Calculated properties

We ran PBEsol on Ca3Ag2Zn (100) [Cmmm, orthorhombic] (d_slab = 12.8 Å) and found that its work function Φ is 2.94 eV. When Ca3Al2Si2 (010) [Immm, orthorhombic] (d_slab = 11.1 Å) is calculated with rVV10, the work function Φ is 3.62 eV. When the (010) surface of Pb2Sn2SeTe3 [C2/m] (6.7 Å film) is calculated with PBEsol, the work function Φ is 4.24 eV. When a two-dimensional crystal of HfSnS2Te2 [P2/m, monoclinic] (1-layer slab) is calculated with HSE06+D3(BJ) (remark: doubtful), the work function Φ is 5.43 eV. We ran r2SCAN on Co3Ga4 (0001) [R-3m, rhombohedral] (d_slab = 6.4 Å) and found that its work function Φ is 4.65 eV. When a film, in (110) orientation, of Zr4N (slab thickness of about 11 Å) is calculated with r2SCAN, the work function Φ is 3.08 eV. We ran HSE06 on Sc4AsTe4 (010) [C2/m, monoclinic] (d_slab = 4.0 Å) and found that its work function Φ is 4.04 eV. We ran r2SCAN on CoNi2Sn4 (110) [C2/m, monoclinic] (d_slab = 7.6 Å) and found that its work function Φ is 4.54 eV. We ran PBEsol on YbCr2Si2 (100) [I4/mmm, tetragonal] (d_slab = 3.7 Å) and found that its work function Φ is 4.13 eV. When La3Al4Ge2 (010) [C2/m, monoclinic] (d_slab = 8.6 Å) is calculated with HSE06, the work function Φ is 3.91 eV. When TiNb3C2As2 (11-20) [P3m1, trigonal] (d_slab = 4.9 Å) is calculated with PBEsol, the work function Φ is 4.13 eV. When Mg5LaAg4 (110) [P4/mmm, tetragonal] (d_slab = 9.3 Å) is calculated with LDA, the work function Φ is 3.96 eV. We ran r2SCAN+rVV10 on Ti2CoZn (110) [P4/mmm, tetragonal] (d_slab = 8.5 Å) and found that its work function Φ is 4.37 eV. When Y3Cu (110) [P4/mmm, tetragonal] (d_slab = 4.9 Å) is calculated with r2SCAN+SOC, the work function Φ is 2.84 eV. When Ag5Al4 (110) [I4/mmm, tetragonal] (d_slab = 12.3 Å) is calculated with r2SCAN+rVV10, the work function Φ is 4.54 eV. When a two-dimensional crystal of ZrSnTe4 [P2/m, monoclinic] (1-layer slab) is calculated with HSE06+D3(BJ), the work function Φ is 5.50 eV.